Calculated properties

TaInSe2 (P-6m2)
functional: DFT-PBEsol
density: 8.187 g/cm³
mean distance to the nearest neighbour: 2.667 Å
lattice constant a: 3.391 Å
lattice constant c: 9.241 Å
mean distance from Se to its 3 nearest neighbours: 2.573 Å

ScNbRu2 (Fm-3m)
functional: SCAN
density of states within about 0.4 eV of the Fermi level: 0.218 states/eV per atom

TaNbN2 (Imm2), 1 + 1 superlattice
functional: SCAN
remark: doubtful: it includes the strain energy of another functional's geometry
energy of formation: -1.29 eV per atom

MoCrAlC (P63mc)
functional: DFT (LDA)
volume: 11.8 Å³ per atom